formula & system & method & remark & energy relative to the wurtzite phase [meV per formula unit] \\
\hline
rocksalt (RS) Al₀.₇₅Sc₀.₂₅N supercell with substitutional doping of 4.17 Ca per 100 cations and 4.17 O per 100 anions & stress-free, one quasi-random Al34Sc12Ca2N46O2 cell & DFT (PBEsol) & the same calculation in r2SCAN+rVV10 missed its lab check & 102.8 \\